DFT results

K3NaNb4O12 (Im-3m, cubic) by mBJ (remark: doubtful) => hole mass (harmonic mean over directions) 1.773 m_e
TeP2O6F2 (P-3, trigonal) by mTASK => hole mass (harmonic mean over directions) 2.812 m_e
AlNbO4 (P2/c, monoclinic) by TASK (remark: doubtful) => hole mass (harmonic mean over directions) 2.060 m_e
AgCd2TlS4 (I-42m, tetragonal) by HSE => hole mass (harmonic mean over directions) 0.364 m_e